Calculated properties

Formula  Space group  Method  Absorption cross section per unit volume of a small sphere in water from 400 to 700 nm [μm²/μm³]  Absorption cross section per unit volume of a small sphere in water from 700 to 1350 nm [μm²/μm³]
V3W4Cr  P4/mmm  DFT-r2SCAN  10  4.4
Ca3Ag2Sn  P4/mmm  DFT-r2SCAN  34  4.3
Mg₃NbPt₄  P4/mmm  DFT-r2SCAN  17  3.6
Sc4GaS3  I4/mmm  DFT-r2SCAN  22  7.9
Sc₂MoRh₅B₂  P4/mbm  DFT-r2SCAN  9.5  5.2
CaAuBi  P6₃mc  r2SCAN+rVV10  9.3  2.8
CaAl4  I4/mmm  DFT-r2SCAN  7.6  4.5
SrLa₂Si₂  P4/mbm  DFT-r2SCAN  17  4.3
LaIr₂GaSi  I4mm  DFT-r2SCAN  15  7.2
Sr2GaSn6  Amm2  DFT-r2SCAN  18  3.8
IrCu4Zn5  P4/mmm  DFT-r2SCAN  25  2.6
Y3Pd2Ag3  P-62m  DFT-r2SCAN  26  6.5
Ca₅Ag₄Zn  P4/mmm  DFT-r2SCAN  44  6.8
ScZrPdIn  P4mm  DFT-r2SCAN  18  6.2
Rh₃Ir₂Cu  P4/mmm  DFT-r2SCAN  7.7  1.8
Hf5MnRh4  P4/mmm  DFT-r2SCAN  16  6.8
ZrMoCr4  F-43m  DFT-r2SCAN  8.1  2.5
Co₄Ni  I4/m  DFT-r2SCAN  13  3.6
La₂SnO₂  I4/mmm  DFT-r2SCAN  6.2  27
La₂CoCuN  P4/mmm  DFT-r2SCAN  21  6.6
Ca₂IrBiN  P4/mmm  DFT-r2SCAN  22  9.7
MoIr₂Ge₃  Pmc2₁  DFT-r2SCAN  12  5.8
CaY2ScS4  P2/m  DFT-r2SCAN  48  7.9
Zr₂TiIr₂  Immm  DFT-r2SCAN  12  5.4